CoCrS₂Br₂ in P2₁/m
functional: r2SCAN+rVV10
total magnetic moment per atom: 0.50 μB/atom

OsO2Cl2 in I4/mmm
functional: r2SCAN+D3(BJ)-ATM
total magnetic moment per atom: 0.16 μB/atom

AgTl₂VCl₆, (101̄0) slab, ~12 Å thick, indexed on the ordered crystal's axes
functional: HISS
total magnetic moment per atom: 0.20 μB/atom

CaFe₂Si₂ in I4/mmm, (101) slab, t_film = 10.8 Å
functional: LDA
total magnetic moment per atom: 0.65 μB/atom